Task: estimate the rev-vdW-DF2 result for Ir(CH2CHCH2)2 adsorbed on Ir(111) with a precoverage of 3.7 CH3C nm⁻² (1.61 nm² cell).
Answer: shortest adsorbate-surface Ir-Ir bond length 2.59 Å, d_min(C–Ir), adsorbate C to surface Ir 2.13 Å, maximum C-C bond length within the adsorbate 1.49 Å and r_max(Ir–C), adsorbate-internal bonds 2.16 Å